{"compound": "KGdS2(11-20)", "space_group": "R-3m", "system": "film 8.1 angstroms in thickness", "method": "DFT-r2SCAN", "remark": "doubtful: it includes the strain energy of another functional's geometry", "surface energy per unit area [J m-2]": 0.74}
{"compound": "W2Mo", "space_group": "Cmcm", "system": "(001) surface, 4.5 Å film", "method": "DFT-r2SCAN", "surface energy per unit area [J m-2]": 3.18}
{"compound": "LaCo2Ga5(100)", "space_group": "Immm", "system": "film 9.9 angstroms in thickness", "method": "DFT-PBEsol", "surface energy per unit area [J m-2]": 1.45}
{"compound": "CuO", "space_group": "I4/m", "system": "(100) surface, 3.4 Å film", "method": "DFT-PBEsol", "surface energy per unit area [J m-2]": 0.50}
{"compound": "Ag4Al3", "space_group": "Immm", "system": "(100) surface, 7.6 Å film", "method": "DFT (LDA)", "remark": "doubtful: it includes the strain energy of another functional's geometry", "surface energy per unit area [J m-2]": 1.24}
{"compound": "RbScO2(110)", "space_group": "I-42d", "system": "film 4.2 angstroms in thickness", "method": "DFT-HSE06", "surface energy per unit area [J m-2]": 0.99}
{"compound": "Hf2PdNi3Al2", "space_group": "P3m1", "system": "(11-20) surface, 8.2 Å film", "method": "DFT-r2SCAN", "surface energy per unit area [J m-2]": 2.15}
{"compound": "TaW4Mo5", "space_group": "P4/mmm", "system": "(101) surface, 12.4 Å film", "method": "DFT-PBEsol", "surface energy per unit area [J m-2]": 3.83}
{"compound": "Y3ScAl4(110)", "space_group": "P4/mmm", "system": "film 9.9 angstroms in thickness", "method": "AM05", "remark": "doubtful: it includes the strain energy of another functional's geometry", "surface energy per unit area [J m-2]": 1.32}
{"compound": "Sc2ZrAl5(100)", "space_group": "I4/mmm", "system": "film 4.1 angstroms in thickness", "method": "DFT-r2SCAN", "surface energy per unit area [J m-2]": 1.47}
{"compound": "SrNi2Ga2(100)", "space_group": "P4/nmm", "system": "film 8.4 angstroms in thickness", "method": "SevenNet-l3i5 (machine-learned potential)", "surface energy per unit area [J m-2]": 0.69}
{"compound": "SrSnTeO6(11-20)", "space_group": "P312", "system": "film 10.7 angstroms in thickness", "method": "SCAN+rVV10", "remark": "doubtful: it includes the strain energy of another functional's geometry", "surface energy per unit area [J m-2]": 1.48}
{"compound": "Be2Ru", "space_group": "P63/mmc", "system": "(10-10) surface, 7.5 Å film", "method": "r²SCAN+SOC", "remark": "doubtful: it includes the strain energy of another functional's geometry", "surface energy per unit area [J m-2]": 3.07}
{"compound": "LaAg3Al", "space_group": "I4mm", "system": "(100) surface, 6.4 Å film", "method": "HSEsol", "remark": "doubtful: it includes the strain energy of another functional's geometry", "surface energy per unit area [J m-2]": 1.06}
{"compound": "Cu2Sb3(10-10)", "space_group": "R-3c", "system": "film 8.1 angstroms in thickness", "method": "DFT-PBEsol", "remark": "doubtful: the cells may differ in a second way, such as a distortion that only some of them made, so their differences needn't come from the stated change", "surface energy per unit area [J m-2]": 0.65}
{"compound": "TiTa8", "space_group": "I4/mmm", "system": "(100) surface, 14.7 Å film", "method": "DFT-r2SCAN", "surface energy per unit area [J m-2]": 2.68}
{"compound": "Ru4Pt3(110)", "space_group": "I4/mmm", "system": "film 3.8 angstroms in thickness", "method": "PET-MAD-S 1.6 (machine-learned potential)", "surface energy per unit area [J m-2]": 2.61}
{"compound": "TiCuGeSi(100)", "space_group": "P4/nmm", "system": "film 3.6 angstroms in thickness", "method": "DFT-PBEsol", "surface energy per unit area [J m-2]": 1.64}
{"compound": "alpha-La2WO6(100)", "system": "film 11.0 angstroms in thickness", "method": "BLYP", "remark": "doubtful: it includes the strain energy of another functional's geometry", "surface energy per unit area [J m-2]": 0.68}
{"compound": "SrIr4Ga2Ge4(001)", "space_group": "I-42m", "system": "film 13.4 angstroms in thickness", "method": "DFT (LDA)", "remark": "doubtful: it includes the strain energy of another functional's geometry", "surface energy per unit area [J m-2]": 2.01}
{"compound": "MgVO3(110)", "space_group": "Cmcm", "system": "film 14.0 angstroms in thickness", "method": "DFT-PBEsol", "surface energy per unit area [J m-2]": 1.19}
{"compound": "Pd2Te3(11-20)", "space_group": "R-3", "system": "film 10.6 angstroms in thickness", "method": "DFT-HSE06", "remark": "doubtful: it includes the strain energy of another functional's geometry", "surface energy per unit area [J m-2]": 0.29}
{"compound": "Y4C2Te(11-20)", "space_group": "R-3m", "system": "film 7.4 angstroms in thickness", "method": "PET-MAD-S 1.6 (machine-learned potential)", "surface energy per unit area [J m-2]": 1.05}
{"compound": "Pt2Pd2Ni5(100)", "space_group": "C2/m", "system": "film 15.6 angstroms in thickness", "method": "DFT-HSE06", "remark": "doubtful: it includes the strain energy of another functional's geometry", "surface energy per unit area [J m-2]": 1.76}